- Cl2Se (P212121, orthorhombic): r²SCAN+D4 computed gap's slope with the logarithm of the volume 0.52 eV, gap's slope with pressure -59.4 meV per GPa, computed least direct gap's slope with the logarithm of the volume 0.47 eV
- Al4Co2O9 (P-3c1, trigonal): r2SCAN computed gap's slope with the logarithm of the volume -2.20 eV, gap's slope with pressure 8.4 meV per GPa, computed least direct gap's slope with the logarithm of the volume -2.21 eV